When the gas-phase reaction GaMe2(iBu) → GaMe2 + iBu is calculated with a collision-limit estimate on PBE0-D3(BJ) (remark: not checked against measurements), the upper-limit estimate of log10(k∞ / s⁻¹) at T = 200 °C is -12.6, the upper-limit estimate of log10(k∞ / s⁻¹) at T = 300 °C is -7.0 and the upper-limit estimate of log10(k∞ / s⁻¹) at T = 400 °C is -3.1.
We ran HSE06 hybrid DFT on an In-vacancy complex in silicon-I (charge-state-specific ground-state geometry) (remark: the spin is unsure) and found that its lowest eigenvalue of the elastic dipole tensor in charge state -1, with the Fermi level at the VBM (positive for lattice expansion) is -18.9 eV, its intermediate principal component of the defect elastic dipole in charge state -1, Fermi energy at the valence-band maximum, positive for a defect that expands the host is -1.5 eV and its elastic dipole tensor, max. principal value (q = -1, EF at VBM, > 0 for expansion) is -1.5 eV.
When an O atom (bonded to 4 Zn at 1.95 to 2.03 Å) in InGaZnO₄ (amorphous, low density, 4.75 g/cm³) (quenched sample no. 2, free of defects) is calculated with r2SCAN meta-GGA (remark: such values missed their lab check; a learned potential made the glass), the ¹⁷O NMR quadrupolar coupling parameter C_Q is 3.13 MHz and the asymmetry parameter of the nuclear quadrupole interaction is 0.52.
We ran PBEsol ΔSCF on r2SCAN+rVV10 geometries on a C atom (bonded to 2 H and 2 C) of intact adsorbed (2,4-dimethylpentadienyl)(ethylcyclopentadienyl)ruthenium on adsorbate-free W(110) (surface concentration Γ = 0.88 nm⁻²) (remark: not checked against measurements; partly dissociated, with a bond stretched by over 18%) and found that its core-level C 1s binding-energy shift (relative to C bonded to 2 H and 2 C in gaseous Ru(EtCp)(dmpd), after adding the adsorbate-free surface's work function) is -0.60 eV.
When a C atom (in C4CrO4; bonded to O and Cr, and to Ir of the surface) of reacted Cr(CO)6 (split into C4CrO4 (on Ir) and 2 × CO (on Ir)) on adsorbate-free Ir(111) (surface concentration Γ = 0.98 nm⁻²) is calculated with PBEsol ΔSCF on r2SCAN+rVV10 geometries (remark: not checked against measurements; other products may be lower), the carbon 1s binding energy plus the work function of the adsorbate-free surface, relative to the 1s binding energy of carbon bonded to oxygen and chromium in Cr(CO)₆ vapor is -2.50 eV.
When a shorted MIM capacitor with a wurtzite AlN(0001) dielectric and Mo(111) electrodes (8 cation planes thick, bcc Mo strained to fit the film, abrupt single-domain model, at the interface that the polarization points away from) is calculated with r2SCAN+rVV10 (remark: not checked against measurements; an electrode reconstructed), the N(film)–Mo(electrode) contacts per unit interface area is 14.7 per nm², the closest N(film)···Mo(electrode) contact is 1.97 Å, the avg. contact length, film N to electrode Mo is 2.36 Å, the Al(film)–Mo(electrode) contacts per unit interface area is 14.7 per nm², the closest Al(film)···Mo(electrode) contact is 2.62 Å and the avg. contact length, film Al to electrode Mo is 2.95 Å.
We ran optB88-vdW//rev-vdW-DF2 on CH₂NC adsorbed on the Al/Co termination of CoAl(110) (remark: the same calculation in rev-vdW-DF2 missed its lab check) and found that its ΔE_form with CH₄, NH₃ and H₂ gases as the energy reference is 2.81 eV.
We ran DFT (PBEsol) on Hf₀.₅Zr₀.₅O₂:Sc (Pca2₁, 6.25% cation-site substitution, 1.56% of O sites vacant for charge balance) (on a (001) polar-phase template at +3% epitaxial strain, in its own energetically favored orientation, one Hf₁₅Zr₁₅Sc₂O₆₃ quasirandom configuration) (remark: not checked against measurements) and found that its ΔE relative to the polar Pca2_1 film is -22.7 meV per formula unit.
We ran ωB97X-D3(BJ) on gaseous NbF5⁺ (doublet, cation of: niobium pentafluoride) and found that its center-to-ligand d_min(Nb–F) is 1.784 Å, its maximum Nb–F distance (central atom to ligand) is 2.650 Å, its smallest angle subtended at niobium by two bonded fluorine atoms is 71 ° and its maximum F–Nb–F valence angle is 177 °.
When the reaction Ru(EtCp)2 → C14H17Ru* + H* (by C-H scission, and then H2O leaves to the gas; Ru(EtCp)2 = bis(ethylcyclopentadienyl)ruthenium) at a full inhibitor layer of aniline (bound by aniline + OH* → C6H6N* + H2O; 3.6 per nm²), less one molecule per cell, on w-CoO(0001) with a bridging OH density of 5.7 × 10¹⁴ cm⁻² (Co native oxide model) (10 Pa gas pressure, 1.40 nm² cell) is calculated with transition-state theory on rev-vdW-DF2//r2SCAN+rVV10 (remark: not checked against measurements; other bonds change too; the reference layer relaxed to a lower form; this method nearly closes the oxide's gap; with estimated vibrations), the Arrhenius desorption energy E_des of the gaseous product, T = 250 °C is 0.93 eV and the decadic logarithm of the rate constant for release of the gaseous product from the surface in s⁻¹ at 250 °C is 8.1.
When monoclinic (P21/c) ZrO2 with Ge on 3.12% of the cation sites and uncompensated vacancies on 3.12% of the O sites (stress-free, one quasi-random Zr31GeO62 cell) is calculated with DFT-LDA (remark: not checked against measurements), the smallest pseudocubic lattice constant is 5.081 Å, the intermediate-length cell edge in the pseudocubic setting is 5.175 Å and the maximum pseudocubic lattice parameter is 5.250 Å.
We ran ωB97M-V//ωB97X-D3(BJ) on gaseous nBu (name: butyl radical) (remark: the ion is at best metastable) and found that its C(2p) character of the attached electron's orbital at the anion's equilibrium geometry is 81 %, its C(2s) character of the attached electron's orbital at the anion's equilibrium geometry is 8 %, its H(1s) character of the attached electron's orbital at the anion's equilibrium geometry is 7 % and its RMS orbital radius of the additional electron in the relaxed negative ion is 1.7 Å.
We ran LC-ωPBE-D3(BJ)/SMD//B3LYP-D4 on the aqueous cleavage of the In-N bond of [In(OH)3-NH2]⁻ (a cluster model of InN in an alkali) by water (hydrolytic cleavage in neat water with 3 additional explicit waters) (remark: this method missed its lab check; includes the metal's uptake of water; the metal may hold too few waters) and found that its Gibbs free energy of the reactant complex relative to the separated reactants at 25 °C is -59.0 kJ/mol, its ΔG‡ (In–N cleavage, 25 °C, vs. separated reactants) is -30.4 kJ/mol and its free energy of the product complex with respect to the isolated reactants at 25 °C is -35.7 kJ/mol.
When Ge on Mg's site in MgO in Fm-3m (charge +2, atom: O with 1 Ge at 1.94 Å and 5 Mg at 2.14 to 2.33 Å, 1.9 Å from the defect) is calculated with PBEsol ΔSCF on r2SCAN geometries (remark: such values missed their lab check), the ΔBE(O 1s) vs. defect-free bulk is 1.49 eV.
We ran HSE06 on r2SCAN geometries on an O atom (bonded to 4 Zn; 2.91 Å from the defect) at an O vacancy holding two H (charge +2; as one H on metal and a hydroxyl; the missing O was bonded to 4 Zn; nearest metals Zn at 2.1 Å, Zn at 2.2 Å, Zn at 2.3 Å, Zn at 2.8 Å and Zn at 3.7 Å) in amorphous Ga-Zn mixed oxide with a molar Ga-to-Zn ratio of 1:5 (remark: such values missed their lab check; a learned potential made the glass) and found that its ¹⁷O NMR quadrupolar coupling parameter C_Q is 3.35 MHz.
We ran PBE0-D3(BJ) on r2SCAN+rVV10 geometries on the reaction Si-O + HBr → Si-Br + H-O of one molecule with one Si-O bond in phosphosilicate glass with one P to eight Si (modelled as Si32P4O74) (at one 1.61 Å bond picked as typical, with the attacked Si bonded to 4 O, and the leaving O to 2 Si at an angle of 162° to the bond) (remark: the glass is a bond-switching model; the attacked bond doesn't fully break) and found that its calculated Eg(Γ) at the transition state is 6.24 eV and its calculated band gap Eg of the simulation cell (Γ point, product) is 6.46 eV.
We ran optB88-vdW//rev-vdW-DF2 on CH₃C* → CH₃* + C* on Ru(10-15) (remark: not checked against measurements) and found that its ΔrE for separately adsorbed species is -0.04 eV.
We ran ωB97M-V//ωB97X-D3(BJ) on gaseous WO2(OEt) (name: ethoxodioxotungsten) (remark: not checked against measurements) and found that its IE_ad is 8.74 eV.
We ran r2SCAN meta-GGA on an O atom (bonded to 1 Ga and 2 Zn; 3.93 Å from the defect) at an O vacancy holding two H (charge +2; as one H on metal and a hydroxyl; the missing O was bonded to 2 Ga and 2 Zn; nearest metals Ga at 1.8 Å, Zn at 2.2 Å, Ga at 2.3 Å, Zn at 2.5 Å and Ga at 3.2 Å) in amorphous Ga-Zn mixed oxide with a molar Ga-to-Zn ratio of 5:1 (remark: such values missed their lab check; a learned potential made the glass) and found that its ¹⁷O NMR quadrupolar coupling parameter C_Q is 5.73 MHz and its asymmetry parameter of the nuclear quadrupole interaction is 0.11.
When the reaction C4H11O2Si* + H* → C4H10 + H2O2Si* at a full inhibitor layer of butyltrihydroxysilane (bound by Si(nBu)(OH)3 + H* → SiC4H11O2* + H2O; 2.8 per nm²) on a-SiO₂ (4.1 OH/nm²) (surface cell area 1.45 nm²) is calculated with transition-state theory on r2SCAN+rVV10 (remark: this method missed its lab check on layers' densities and losses; a higher saddle may lie on the way; one patch of a glass that a learned potential made; the slab has a lower form; with estimated vibrations), the decadic logarithm of the prefactor k0 (in s⁻¹) for the forward step at 250 °C is 12.9 and the log10(kf/s⁻¹) at 250 °C is -9.9.
When zinc-blende-type Al₀.₇₅Sc₀.₂₅N alloyed with La at a cation fraction of 8.33% (fully relaxed Al₃₂Sc₁₂La₄N₄₈ supercell, one special quasi-random structure) is calculated with r2SCAN meta-GGA (remark: not checked against measurements), the energy above the wurtzite phase is 102.3 meV per formula unit.
We ran LAK on r2SCAN geometries on an O atom (bonded to 1 In, 1 Ga and 1 Zn at 1.83 to 2.19 Å) in amorphous multicomponent oxide with In, Ga and Zn cations in a mole ratio of 4:2:3 (quenched sample no. 5, free of defects) (remark: such values missed their lab check; a learned potential made the glass) and found that its ¹⁷O NMR quadrupolar coupling parameter C_Q is 4.31 MHz.
We ran r2SCAN+rVV10 on Sc-doped wurtzite AlN with Sc on 16.7% of cation sites ((0001) film, biaxial strain ε = -3%, one Al₄₀Sc₈N₄₈ quasirandom cell, no domain walls) (remark: not checked against measurements) and found that its piezoelectric tensor component e33 is 1.22 C m⁻², its piezoelectric tensor component e31 is -0.79 C m⁻², its piezoelectric tensor component e15 is -0.52 C m⁻² and its e31,f is -1.22 C m⁻².
We ran harmonic transition-state theory on optB88-vdW//rev-vdW-DF2 on the reaction Ni(dmap)2* → Ni(dmap)* + dmap* on Si-terminated NiSi2(111) (dmap: 1-dimethylamino-2-propoxide) (remark: the same calculation in rev-vdW-DF2 missed its lab check on barriers) and found that its 200 °C forward rate constant, log10(k/s⁻¹) is 6.8, its 300 °C forward rate constant, log10(k/s⁻¹) is 7.9, its 400 °C forward rate constant, log10(k/s⁻¹) is 8.7, its log10 of the reverse rate constant in s⁻¹ at 300 °C, per site at unit coverages is -21.1 and its base-10 logarithm of the reactive sticking coefficient at 300 °C is 0.0.